Simulation summary

Within r²SCAN+rVV10, a Pbcn TiO2 (110) slab model (α-PbO2 prototype, 4 cation layers, no substrate) (indexing cell 4.5 Å × 5.5 Å × 4.9 Å, H2O uptake of 3 per 35 Å² per side) (remark: not checked against measurements; some molecules are loosely bound and turn easily; sensitive to the arrangement of H) is found to have a mean Bader charge of H2O bound to no cations (at the face with the lower vacuum level) of 0.02 e.